Computed values

r2SCAN meta-GGA predicts that YSc2ZrN4 in R3m has a C11 of 421 GPa, a C12 of 106 GPa, a C13 of 106 GPa, a C33 of 426 GPa, a C44 of 158 GPa and a C14 of 1.8 GPa.

r2SCAN meta-GGA predicts that alpha-potassium yttrium tungstate has a C44 of 60.5 GPa, a C55 of 57.8 GPa, a C66 of 37.2 GPa, a C15 of -2.4 GPa, a C25 of 10.5 GPa and a C35 of 21.7 GPa.

r2SCAN meta-GGA gives Hf2ZrAu4Sn4 in I-42m a C11 of 147 GPa, a C12 of 88.3 GPa, a C13 of 83.8 GPa, a C33 of 143 GPa, a C44 of 53.3 GPa and a C66 of 57.6 GPa.

r2SCAN+rVV10 gives graphite (carbon) in P63/mmc a C11 of 1106 GPa, a C12 of 192 GPa, a C13 of -4.6 GPa, a C33 of 41.5 GPa and a C44 of 4.3 GPa. As measured, it has a C11 of 1109 GPa (graphite), a C12 of 180 GPa (graphite (hexagonal), single crystal), a C13 of 15 GPa (graphite, velocity of sound), a C33 of 36.5 GPa (graphite, 298 K, highly ordered pyrolytic graphite, in air) and a C44 of 4.5 GPa (graphite).

r2SCAN meta-GGA gives Ba3Ga3N5 in P-1 a C24 of -0.8 GPa, a C25 of 2.3 GPa, a C26 of 12.3 GPa, a C34 of 7.5 GPa, a C35 of -15.3 GPa and a C36 of -0.8 GPa.

r2SCAN meta-GGA gives BaLaIr4Ge4 in P4/mmm a C11 of 227 GPa, a C12 of 85.6 GPa, a C13 of 58.9 GPa, a C33 of 90.9 GPa, a C44 of 69.3 GPa and a C66 of 96.2 GPa.

r2SCAN meta-GGA predicts that HfCo3Al2 in P-3m1 has a C11 of 310 GPa, a C12 of 90.6 GPa, a C13 of 90.2 GPa, a C33 of 319 GPa, a C44 of 97.9 GPa and a C14 of 14.1 GPa.

r2SCAN meta-GGA gives BaPdSn3 in I4mm a C11 of 94.1 GPa, a C12 of 41.9 GPa, a C13 of 46.9 GPa, a C33 of 94.1 GPa, a C44 of 29.9 GPa and a C66 of 29.0 GPa.

r2SCAN meta-GGA predicts that Ba2NbO4 in I4/mmm has a C11 of 228 GPa, a C12 of 67.4 GPa, a C13 of 79.7 GPa, a C33 of 191 GPa, a C44 of 41.6 GPa and a C66 of 58.8 GPa.

r2SCAN meta-GGA predicts that Y2Ni5B4 in C2/m has a C11 of 323 GPa, a C12 of 123 GPa, a C13 of 98.1 GPa, a C22 of 277 GPa, a C23 of 95.9 GPa and a C33 of 281 GPa.

r2SCAN meta-GGA gives hafnium titanate in P21212 a C44 of 86.2 GPa, a C55 of 93.1 GPa and a C66 of 122 GPa.

r2SCAN meta-GGA gives Li2ZrTeO6 in R3 a C11 of 247 GPa, a C12 of 49.2 GPa, a C13 of 91.7 GPa, a C33 of 255 GPa, a C44 of 120 GPa and a C14 of -27.8 GPa.